Simulation summary

1. TiO2 (anatase) with mixed substitutional and interstitial Be doping (1 in place of Ti and 1 interstitial per 16 f.u.), most favorable arrangement found, P1 symmetry, no external stress, a ≤ b in the ideal anatase frame: DFT-LDA (remark: the same calculation in r2SCAN+rVV10 missed its lab check; the cell is polar, so this may be a frozen ferroelectric's response) soft-mode frequency along a 252 cm-1, soft-mode frequency along b 237 cm-1, soft-mode frequency along c 347 cm-1, soft-mode share of the ionic permittivity along a 0.10, soft-mode share of the ionic permittivity along b 0.33, soft-mode share of the ionic permittivity along c 0.24
2. gas-phase dissociative electron attachment e⁻ + Ir(acac)(C2H4) → Ir(acac)⁻ + C2H4, acac: acetylacetonato: PBE0-D3(BJ)//ωB97X-D3(BJ) (remark: not checked against measurements; a ground state's spin is unsure) thermochemical threshold energy at 0 K 1.93 eV
3. AlN(10-10), with one F on each top Al and one H on each top N, after replacing 4.3 N per nm² by 3 F each, reaction N(surface) + 3 HF(g) → 3 F(surface) + NH3(g), 0.93 nm^2 surface supercell: rev-vdW-DF2//r2SCAN+rVV10 (remark: not checked against measurements; a rebuilt layer, which a real surface needn't reach) mean reaction energy (from zero up to this coverage) -2.66 eV, mean reaction energy (from 3.2 per nm² up to this coverage) -3.41 eV
4. α-quartz SiO2 (P3221), Zr on Si's site next to a vacancy of O, charge +1, spin 1/2, about C1 symmetry, nucleus: O with 2 Si at 1.61 Å, 3.77 Å from the atom with the most spin: hybrid DFT (HSE06) (remark: this charge is never the stable one) principal ¹⁷O hyperfine value (smallest in size) -1.68 MHz, principal ¹⁷O hyperfine value (middle in size) -1.70 MHz, principal ¹⁷O hyperfine value (largest in size) -3.27 MHz, core-polarization part of the isotropic ¹⁷O hyperfine coupling 0.24 MHz
5. initially bare Cu(111), after adsorbing 1.5 Cl per nm², 0.66 nm² cell: r2SCAN+rVV10 (remark: from a provisional projection) mean Cl-Cu ICOHP (added Cl bonded to 3 Cu, in an fcc hollow) -1.24 eV, mean Cl-Cu bond order ICOBI (added Cl bonded to 3 Cu, in an fcc hollow) 0.16
6. electron-impact cracking of CH2SiH3 gas to SiH3⁺ + CH2 + 2e⁻, parent molecule: silylmethyl radical: PBE0-D3(BJ)//ωB97X-D3(BJ) (remark: not checked against measurements) thermochemical threshold energy at 0 K 12.30 eV
7. V_O defect in amorphous In-Ga-Zn oxide, In/Ga/Zn = 1/3/2, simulation cell of 168 atoms, sample ID 4: HSE06 (relaxed in HSE06) + transition-state theory with r2SCAN prefactors (remark: a learned potential made the glass; not checked against measurements; corrected for the glass's own relaxation) activation energy of the defect's diffusivity (charge +2, 100 to 400 °C) 1.51 eV, log10 of the diffusivity's Arrhenius prefactor in cm²/s (charge +2, 100 to 400 °C) -0.9
8. gas-phase Br-loss channel [SiFClBr2]⁺ → [SiFClBr]⁺ + Br: ωB97M-V//ωB97X-D3(BJ) (remark: not checked against measurements) dissociation energy at 0 K 1.24 eV
9. HfO2/SiO2/Si0.75Ge0.25(001) (channel strained to Si), Si atom (bonded to 1 O at 1.69 Å and 2 Ge at 2.46 to 2.47 Å; 0.0 Å from the defect's centre; at the Si0.75Ge0.25/SiO2 interface at the channel's lower face) at a Si dangling bond (backed by two Ge and one O) (charge -1; at the Si0.75Ge0.25/SiO2 interface at the channel's lower face) in a stack: r2SCAN ΔSCF on HSE06 geometries (remark: atoms' shifts narrowly missed their lab check; one small model of the interface; the alloy is an ordered stand-in; the frozen core made Si's shifts 12% too large in test molecules) core-level Si 2p binding-energy shift (relative to the mean line inside the Si0.75Ge0.25 without the defect) -0.34 eV
10. cubic Y2O3 (Ia-3), nearest-neighbor F_O–H_i pair, charge 0, atom: Y with 1 H at 2.18 Å, 5 O at 2.22 to 2.36 Å and 1 F at 2.55 Å, 2.2 Å from the defect: HSE06 ΔSCF on r2SCAN geometries (remark: such values missed their lab check, which had only other elements) core-level Y 3d binding-energy shift (relative to the same site in the perfect crystal) 0.01 eV, core-level Y 3d binding-energy shift (relative to the mean over Y's sites in the perfect crystal) -0.02 eV
11. amorphous InGaZnO4, Zn atom (bonded to 4 O; 2.49 Å from the defect) at interstitial H (charge -1; as a hydroxyl; nearest metals Zn at 2.3 Å, In at 2.4 Å, Zn at 2.4 Å, Zn at 2.5 Å and Zn at 2.8 Å): LAK on r2SCAN geometries (remark: such values missed their lab check; a learned potential made the glass; it may ionize in a larger cell; metals trap two of the electrons, and in HSE06 such forms are almost never as stable as charge +1; includes a lasting rearrangement of the glass) quadrupole coupling C_Q of ⁶⁷Zn -21.2 MHz
12. TiN(100) (clean surface), O atom (bonded to C, and to Ti of the surface; O-C 1.23 Å, O-surface Ti 2.13 Å) of intact adsorbed tricarbonyl(1,3-cyclohexadiene)ruthenium, θ = 0.86 nm⁻²: PBEsol ΔSCF on r2SCAN+rVV10 geometries (remark: not checked against measurements) core-level O 1s binding-energy shift (relative to O bonded to C in gaseous Ru(chd)(CO)3, after adding the adsorbate-free surface's work function) -4.31 eV
13. gas-phase reaction AlMe2Ph → AlMe2 + Ph: a collision-limit estimate on CCSD(T)//PBE0-D3(BJ) (remark: not checked against measurements) log10 of an upper bound on the high-pressure rate constant in s⁻¹ (200 °C) -24.5, log10 of an upper bound on the high-pressure rate constant in s⁻¹ (300 °C) -16.9, log10 of an upper bound on the high-pressure rate constant in s⁻¹ (400 °C) -11.6
14. TS2 for Si–O bond cleavage in Si(OH)3-OSi(OH)3 (SiO2 cluster model) by aqueous H2F3⁻, 3 further explicit waters, etchant at 1 mol/L, associative path; at this point: Si-O breaks and H transfer: B3LYP-D4/C-PCM Si-O distance (bond to the leaving group) 1.948 Å, magnitude of the imaginary frequency 442 cm-1
15. ferroelectric orthorhombic (Pca2_1) ZrO2(111) sandwiched between short-circuited Mo(111) electrodes, 6-cation-plane slab, molybdenum in the bcc structure strained in plane to fit the ferroelectric, abrupt interfaces, no domain walls, polarization taken relative to the cubic CaF2-type phase: RPBE on r2SCAN+rVV10 geometries (remark: not checked against measurements; the electrode is strained by up to 6.8%) out-of-plane electric field in the film (negative if it opposes the polarization) 2.0 MV/cm
16. SiN* → N* + Si* on the Si-terminated (10-12) surface of TaSi2: r2SCAN+rVV10//rev-vdW-DF2 (remark: not checked against measurements; the surface itself rearranges) reaction energy (each species adsorbed separately) 0.23 eV